Within revTPSS, aluminium nitride (AlN) [P6_3/mmc, no. 194] is found to have an electron effective mass m* of 0.43 m_0. NaLaZr2O6 [Pmma] was studied in r²SCAN, where its distance from O to its farthest first-shell neighbor equals 2.347 Å. HfSi4C5 [Cm, no. 8] was studied in GGA-PBE, where its mh* (harmonic average over directions) equals 0.946 m_0. Within GGA-PBEsol, VTa3O10 [Amm2, no. 38] (+4.5% shear strain between [001] and [100]) (remark: doubtful) is found to have a mh* (harmonic average over directions) of 9.173 m_0. Within DFT-LDA, wurtzite zinc(II) sulfide [P6_3mc, no. 186] is found to have a calculated electronic band gap of 2.03 eV. In experiments on ZnS (P63mc), the band gap is 3.91 eV (2H, 2 K, gap at Gamma). MoZrN2 [P-6m2, no. 187] (+0.75% biaxial strain in the (0001) plane) was studied in GGA-PBEsol, where its density of electronic states g(E) within roughly 0.2 eV on either side of the Fermi level equals 0.280 states/eV per atom, its strain energy Es equals 1.908 meV/atom and its average in-plane stress (σxx + σyy)/2 (tensile > 0) equals 4.304 GPa. Within r²SCAN, MoVNb2Ta2N6 [P-6, no. 174] (+3% uniaxial strain along [0001], other dimensions held) is found to have an average nearest-neighbor distance ⟨dNN⟩ of 2.067 Å, a minimum first-shell coordination distance d_min of Nb of 2.175 Å and a distance from Nb to its farthest first-shell neighbor of 2.192 Å. Within RPBE, CuAsF4 [Cmmm] (at 12 GPa) is found to have a volume of 12.7 Å^3/atom. Within DFT-LDA, ordered InGa0.5Al0.5O3 [Cm, no. 8] (+0.75% uniaxial strain along [010]) is found to have a lattice constant a of 11.85 Å, a b of 3.157 Å, a lattice constant c of 5.932 Å, a density ρ of 6.363 g/cm3, an average nearest-neighbor distance ⟨dNN⟩ of 1.911 Å and a minimum first-shell coordination distance d_min of O of 1.811 Å. Within DFT-LDA, CuSn2CdO4 [P4mm, no. 99] (at 3 GPa) (remark: doubtful) is found to have a density of electronic states g(E) within roughly 0.2 eV on either side of the Fermi level of 0.150 states/eV per atom. Within PBE+D3, PbInLi2 [Fm-3m, no. 225] (remark: doubtful) is found to have an average Fermi velocity of 11.58 10⁵ m/s. A two-dimensional structure of ordered WSe1.5Te0.5 (-1% biaxial strain in its plane) was studied in MACE-MPA-0+D3(BJ) (machine-learned potential), where its strain energy Es equals 2.934 meV/atom and its mean normal membrane stress (tension positive) equals -1.456 N/m.